Simulation summary

Task: estimate the PBEsol ΔSCF on r²SCAN geometries result for the antimony vacancy in zinc blende GaSb (space group F-43m, no. 216) (charge -1, atom: Ga with 3 Sb at 2.71 to 2.96 Å and 1 Ga at 2.84 Å, 2.1 Å from the defect) (remark: such values missed their lab check, which had only other elements; metastable, as the same atoms form a lower defect; one k-point can split like atoms by about 0.3 eV; less sure, as charge may have moved towards the hole).
Answer: Ga 2p XPS chemical shift relative to the defect-free host -0.31 eV

Task: estimate the r²SCAN+rVV10 result for the band of the O-H stretch of weakly hydrogen-bonded OH bonded to Si (the lower in wavenumber of 2 such; 2 modes per cell) at the reacting site after the step Zn-O-H* + HfCl4 → Zn-O-HfCl3* + HCl (earlier: ZnMe2 binds at O-H and loses Me as CH4, then H2O replaces the grafted group's Me with OH, releasing CH4) on hydroxylated (101) face of α-cristobalite SiO<sub>2</sub> with 4.9 OH nm⁻² present as single silanols (1.6 nm² supercell) (remark: such values missed their lab check in r2SCAN+rVV10; the product may have lower forms; rough for a hydrogen-bonded group).
Answer: 0→1 transition wavenumber (Morse oscillator estimate) 3500 1/cm

Q: What does rev-vdW-DF2 give for an ordered monolayer of the amine C12H27N (R-NH2 → RNH2*, R = dodecyl) on clean RuAl(110) surface (areal density 5.32 nm⁻², 2-molecule supercell) (remark: this kind of calculation missed its lab check; r2SCAN+rVV10's magnetism here may be an artefact; such changes were mostly too negative; its size may be too small, as electrons may leak into the layer)?
A: The work function shift relative to the uncoated surface is -3.18 eV.

Task: estimate the optB88-vdW//rev-vdW-DF2 result for SiHOC(CH3)(CHC(CH3)(O)) adsorbed on Rh(100) (remark: the same calculation in rev-vdW-DF2 missed its lab check; some starts fell apart, so it may be short-lived).
Answer: formation energy with CH<sub>4</sub>(g), H<sub>2</sub>O(g), SiH<sub>4</sub>(g) and H<sub>2</sub>(g) as reference species 1.55 eV